Simulation summary

the reaction HCOO* → HCO* + O* on Ru(10-15)
functional: optB88-vdW//rev-vdW-DF2
remark: not checked against measurements
ΔrE for separately adsorbed species: -0.03 eV

bare Mo(110), reaction [C4H7O]* + MoCl5 → Cl* + [C4H7O]MoCl4* at a full inhibitor layer of butanal (bound by butanal → C4H7O* + ½ H2; 5.9 per nm²), 1.54 nm² cell
functional: rev-vdW-DF2//r2SCAN+rVV10
remark: not checked against measurements
ΔE, separated reactants → adsorbed products: 0.44 eV

a-SiO2 surface with OH coverage of 4.1 nm⁻², etch step (*O)2SiF2 + NH3(g) → (*O)SiF2(NH2) + *OH (NH3 breaking the Si-O back bond; once the site has reacted with 1 HF), Si site with initial bond lengths Si-F 1.57, 1.58 Å and Si-O 1.59, 1.61 Å, breaking the 1.59 Å bond, 1.45 nm² cell
functional: HSE06-D3(BJ)//r2SCAN+rVV10 with a CCSD(T) cluster correction
remark: not checked against measurements; one patch of a glass that a learned potential made; one site of one small amorphous model; other bonds change too; the surface is metastable, as it has a lower form
reaction energy from separated reactants to product: 0.11 eV